Ca3Ge7Rh2 (space group Cmmm) by DFT (r2SCAN) -> calculated band-gap energy 0.00 eV
K3O6Pr2Sm (space group C2/m) by hybrid DFT (HSE06) (remark: 4f levels left out) -> calculated band-gap energy 5.13 eV
Ge2Ni3Ti (space group P63/mmc) by DFT (r2SCAN) -> calculated band-gap energy 0.00 eV
Se3SnTi (space group Pnma) by hybrid DFT (HSE06) -> calculated band-gap energy 0.60 eV
NpO8RbS2 (space group P21/c) by hybrid DFT (HSE06) -> calculated band-gap energy 4.08 eV
HfZrAg2Ge4 (space group P4mm) by DFT (r2SCAN) -> calculated band-gap energy 0.00 eV
CsGdHgSe3 (space group Cmcm) by hybrid DFT (HSE06) -> calculated band-gap energy 2.35 eV [experiment: band gap 2.53 eV (orthorhombic, single crystal, (001) face)]
Bi2MgAlO6 (space group P21/c) by hybrid DFT (HSE06) -> calculated band-gap energy 0.00 eV
Li2Pt3Sb2 (space group R3m) by DFT (r2SCAN) -> calculated band-gap energy 0.00 eV
AlCaIn5 (space group P4/mmm) by DFT (r2SCAN) -> calculated band-gap energy 0.00 eV
Fr2AuO2 (space group I4/mmm) by hybrid DFT (HSE06) -> calculated band-gap energy 1.04 eV
PbHS (space group P21/c) by hybrid DFT (HSE06) -> calculated band-gap energy 2.39 eV
C22H30MnN12O8 (space group P-1) by hybrid DFT (HSE06) -> calculated band-gap energy 3.56 eV
Au2Li4MgSn (space group P-4m2) by hybrid DFT (HSE06) -> calculated band-gap energy 0.00 eV
Ge3LaN5 (space group P212121) by hybrid DFT (HSE06) -> calculated band-gap energy 3.96 eV
Bi3Cs3NpSe8 (space group R-3m) by hybrid DFT (HSE06) -> calculated band-gap energy 1.93 eV
C10H12N4O4 (space group P21) by r2SCAN+rVV10 -> calculated band-gap energy 3.92 eV
C5H12BaCl2O11P2 (space group C2/m) by hybrid DFT (HSE06) -> calculated band-gap energy 5.96 eV
C14H15N3 (space group P-1) by hybrid DFT (HSE06) -> calculated band-gap energy 1.92 eV
K3PrTb2Te6 (space group C2/m) by hybrid DFT (HSE06) (remark: 4f levels left out) -> calculated band-gap energy 1.88 eV
Li5PaS5 (space group C2/m) by hybrid DFT (HSE06) -> calculated band-gap energy 3.02 eV
As2BiLiO7 (space group C2) by hybrid DFT (HSE06) -> calculated band-gap energy 4.44 eV
Na2O6Pd2Zn (space group C2/m) by hybrid DFT (HSE06) -> calculated band-gap energy 3.03 eV
Er3FeSi3 (space group C2/m) by DFT (r2SCAN) (remark: 4f levels left out) -> calculated band-gap energy 0.00 eV